First-principles data

Within BEEF-vdW, the point defect K_La (next to 2 S, 1 Sn and 3 Te) in La6SSn2Te3 [P-1] (1 in 18) is found to have a mean density of states in a window of roughly ±0.4 eV centred on EF of 0.486 states/eV per atom.

Within HSE12s, the point defect C_i^0 in AlB2-type B2U (36-atom cell) is found to have a mean density of states in a window of roughly ±0.4 eV centred on EF of 0.574 states/eV per atom.

Within rVV10, the point defect Ga_Sn in S2Se2SnZr [P-1] (1 in 4) is found to have a mean density of states in a window of roughly ±0.4 eV centred on EF of 0.403 states/eV per atom.

Within PBEsol, In2BPAs2 [Imm2] is found to have a mean density of states in a window of roughly ±0.4 eV centred on EF of 0.123 states/eV per atom.

Within HSE06, C2SZr3 [P6_3/mmc] is found to have a mean density of states in a window of roughly ±0.4 eV centred on EF of 0.176 states/eV per atom.

The point defect Au_Ni (11-fold site) in Ni6HfGe4 (nickel hafnium germanide) [P-6m2] (1 in 18) was studied in HSE12s, where its mean density of states in a window of roughly ±0.4 eV centred on EF equals 0.347 states/eV per atom.

ZrAg5 intermetallic [P4/mmm] was studied in LDA, where its mean density of states in a window of roughly ±0.4 eV centred on EF equals 0.490 states/eV per atom.

The point defect V_Si^0 (site 2 of 3) in La2Au3AgSi4 (lanthanum gold silver silicide) [P-4m2] (30-atom cell) was studied in HSE06, where its mean density of states in a window of roughly ±0.4 eV centred on EF equals 0.292 states/eV per atom.

The point defect V_Ge^0 (site 1 of 4) in ScMn6GaGe5 (scandium manganese gallium germanide) [P-6m2] (39-atom cell) was studied in PBEsol, where its mean density of states in a window of roughly ±0.4 eV centred on EF equals 0.797 states/eV per atom, its spin polarization P close to the Fermi level equals 26.95 % and its maximum atom-resolved spin moment equals 1.901 μ_B.

Within PBEsol, neutral antisite vanadium on the Pt sublattice (site 5 of 5) in TaVPt14 intermetallic [P4/mmm] (32-atom cell) is found to have a mean density of states in a window of roughly ±0.4 eV centred on EF of 0.876 states/eV per atom, a spin polarization P close to the Fermi level of 3.73 % and a maximum atom-resolved spin moment of 0.278 μ_B.

SSe4Sn4 [Cm] was studied in PBEsol, where its mean density of states in a window of roughly ±0.4 eV centred on EF equals 0.435 states/eV per atom and its mixing energy relative to Sn4S5 and Sn4Se5 in the I4/m structure equals 3.503 meV atom⁻¹.

V2MoFe intermetallic [P4/mmm] was studied in HSEsol, where its mean density of states in a window of roughly ±0.4 eV centred on EF equals 0.328 states/eV per atom.

Within r2SCAN, the point defect Cd_Mg (12-fold site) in Mg2Ge (magnesium germanide) [P4/nmm] (1 in 16) is found to have a mean density of states in a window of roughly ±0.4 eV centred on EF of 0.227 states/eV per atom.

Within HSE12, the point defect S_N in Ti3FeN (titanium iron nitride) [Cmcm] (1 in 6) is found to have a mean density of states in a window of roughly ±0.4 eV centred on EF of 0.285 states/eV per atom.

Within HSE06, the point defect Sc_Ta in ZrTa4 intermetallic [I4/m] (1 in 20) is found to have a mean density of states in a window of roughly ±0.4 eV centred on EF of 1.023 states/eV per atom.

Within r2SCAN+SOC, Nb5Ge [Cmmm] is found to have a mean density of states in a window of roughly ±0.4 eV centred on EF of 0.813 states/eV per atom.

The point defect Si_Al in Heusler AlCo2Nb (1 in 8) was studied in r2SCAN, where its mean density of states in a window of roughly ±0.4 eV centred on EF equals 0.199 states/eV per atom, its spin polarization P close to the Fermi level equals 94.17 %, its net spin magnetisation per cell equals 17 μ_B and its maximum atom-resolved spin moment equals 1.238 μ_B.

Pt substituting for Rh in Y2IrRh [P4/mmm] (1 in 8) was studied in r2SCAN+rVV10, where its mean density of states in a window of roughly ±0.4 eV centred on EF equals 0.401 states/eV per atom.

Co2In3 [P-3m1] was studied in HISS, where its mean density of states in a window of roughly ±0.4 eV centred on EF equals 0.240 states/eV per atom, its spin polarization P close to the Fermi level equals 0.05 % and its maximum atom-resolved spin moment equals 1.894 μ_B.

Within r2SCAN, Mn2CoNi5 intermetallic [P4/mmm] is found to have a mean density of states in a window of roughly ±0.4 eV centred on EF of 0.632 states/eV per atom, a spin polarization P close to the Fermi level of -41.54 % and a maximum atom-resolved spin moment of 3.646 μ_B.

Within PBEsol, the point defect Si_Ge (5-fold site) in LaRuGe3 (lanthanum ruthenium germanide) [I4mm] (1 in 15) is found to have a mean density of states in a window of roughly ±0.4 eV centred on EF of 0.390 states/eV per atom.

Within optB88-vdW, Bi2O6SbZr6 [Fmmm] is found to have a mean density of states in a window of roughly ±0.4 eV centred on EF of 0.328 states/eV per atom.

Within PBEsol, the point defect N_i^0 in Ti3InN (titanium indium nitride) [Cmmm] (30-atom cell) is found to have a mean density of states in a window of roughly ±0.4 eV centred on EF of 0.650 states/eV per atom.

Within HSE06, Al substituting for In in Au8Ag3In2 [Cmmm] (1 in 4) is found to have a mean density of states in a window of roughly ±0.4 eV centred on EF of 0.281 states/eV per atom.